DFT results

Within GFN1-xTB (tight binding), Nb3SnS6 (P6322) is found to have a DOS within ~0.4 eV of E_F of 0.785 states/eV per atom.